formula  case  functional  remark  solution energy referenced to bulk Cu [eV]  solution energy relative to a free Cu atom [eV]
interstitial Cu in amorphous Al$_{3}$O$_{3}$N  q = +2, midgap Fermi level, mean over the most stable site in each supercell  PBEsol on r²SCAN geometries  not checked against measurements; a learned potential made the glass; charge or spin leaves the guest in some cells; the glass settled further in some cells  2.33  -1.75